{"formula": "baddeleyite-type hafnium(IV) oxide", "case": "(W_Hf–Sn_Hf) defect complex, charge -2, spin 1, about C1 symmetry, nucleus: Hf with 7 O at 2.04 to 2.24 Å, 3.39 Å from the atom with the most spin", "xc": "r2SCAN on HSE06 geometries", "net spin on the atom (in its Voronoi cell) [electrons]": 0.008}
{"formula": "4H-SiC", "sg": "P63mc", "case": "B on C's site next to Si on C's site, 4H polytype, charge 0, spin 1/2, on the quasi-cubic site of C and the quasi-cubic site of C, about C1 symmetry, nucleus: C with 4 Si at 1.88 to 1.90 Å, 6.15 Å from the atom with the most spin", "xc": "r2SCAN on HSE06 geometries", "net spin on the atom (in its Voronoi cell) [electrons]": 0.042}
{"formula": "elemental silicon-I", "case": "Caᵢ center, charge 0, spin 1, about C3v symmetry, nucleus: Si with 4 Si at 2.33 to 2.49 Å and 1 Ca at 2.82 Å, 2.82 Å from the atom with the most spin, mean of 3 alike", "xc": "r2SCAN on HSE06 geometries", "remark": "probably depends on the cell's size", "net spin on the atom (in its Voronoi cell) [electrons]": 0.072}